Computed values

The (14-50) facet of rhombohedral cesium hexafluorobromate [R-3] (terminated by 2 F (out of CsBrF6), with CsBrF4 (out of CsBrF6) and CsBrF6 beneath) was studied in r²SCAN, where its Δz of surface F (positive away from the slab center) equals -0.04 Å. Within r²SCAN, the (111) facet of cubic Ga1 Pd1 Ru1 Sc1 [F-43m] (Sc-terminated, with Ru beneath) is found to have a workfunction of 2.66 eV.